First-principles data

Mo6PS7Sr [No. 1], dopants on nearby sites
functional: HSEsol
remark: doubtful: it includes the strain energy of another functional's geometry
interaction energy of the pair (negative for attraction): -1.338 eV

Sb7Y [No. 6], distant dopant pair
functional: r²SCAN+D3(BJ)-ATM+SOC
remark: doubtful: it includes the strain energy of another functional's geometry
interaction energy of the pair (negative for attraction): -0.387 eV